Calculated properties

When PdNiInSn (space group P4mm) (-2.4% uniaxial strain along [001]) is calculated with SOGGA, the average volume per atom is 16.9 Å³/atom.
When TaCo2B4 (space group Immm) is calculated with HSE12, the average volume per atom is 8.2 Å³/atom.